First-principles data

We ran HSEsol on β-molybdenum monoboride (+1.2% biaxial strain in the (100) plane) (remark: without LO-TO splitting) and found that its top zone-centre optical mode is 679 1/cm.